Simulation summary

GAM run on B2 TiRu [Pm-3m], Sn substituting for Ti, 1 in 16 finished: N(E) within ~0.4 eV of EF = 0.261 states/eV per atom
optB88-vdW run on WRu3Ge4 [#146] finished: N(E) within ~0.4 eV of EF = 0.619 states/eV per atom
evGW0@r2SCAN run on As2S5 [#15], substitutional Se impurity at the S site (SeS) (site 2 of 3), with 10% selenium finished: computed largest gap near EF = 2.370 eV, computed energy gap between occupied and unoccupied states = 2.370 eV [lab value: undoped As2S5 (amorphous): optical gap 2.2 eV (optical absorption edge)]
EV93 run on PtAu8 [I4/mmm], (001) surface, 8.1 Å film finished: computed VBM–CBM gap = 0.00 eV
hybrid DFT (HSE06) run on Ba4SbBr5(010) surface [#12], 9.8-Å-thick slab finished: ionization potential (IP) = 4.29 eV
DFT (PBEsol) run on beta-WSnO4, substitutional In impurity at the Sn site (InSn), 1/4 substitution finished: substitution energy = 1.03 eV
DFT (r2SCAN) run on Ba2ZnO2Cl2 [#12], neutral Ba vacancy (VBa), 28-atom cell, μi = μi(pure element) finished: ΔEf = 9.56 eV
DFT (r2SCAN) run on YAu4Sn [P4/mmm] finished: a = 3.707 Å, c-axis length = 8.964 Å
PBEsol+DMFT run on MnCoPtZn [#216], neutral Co vacancy (VCo), simulation box of 32 atoms finished: largest lasting magnetic moment of any d shell in the paramagnetic regime = 3.757 Bohr magnetons, max. d-shell μ_inst = 3.876 Bohr magnetons
HISS run on MgNi2Al(110) surface [#225], 10.3-Å-thick slab finished: work function Φ = 4.32 eV
r2SCAN+rVV10 run on W2Co3Ni3(10-10) surface [#155], 9.7-Å-thick slab finished: work function Φ = 4.80 eV
sX-LDA run on In3Ga2P5(100) surface [#119], 4.0-Å-thick slab finished: computed VBM–CBM gap = 1.81 eV
optB86b-vdW run on PBr5 [Pbcm], neutral P vacancy, 48-atom cell finished: total spin magnetic moment of the cell = 1 Bohr magnetons, highest spin magnetic moment among all atomic sites = 0.207 Bohr magnetons
DFT (PBEsol) run on Sc3CoAg2(010) surface [#65], 13.7-Å-thick slab finished: N(E) within ~0.2 eV of EF = 0.805 states/eV per atom
SCAN+rVV10 run on CuC4N2H4Cl2, substitutional Hg impurity at the Cu site (HgCu) in a sheet, 1/4 substitution finished: electron affinity χ = 4.72 eV
DFT (LDA) run on Pd3Ni(0001) surface [#194], 6.6-Å-thick slab finished: computed VBM–CBM gap = 0.00 eV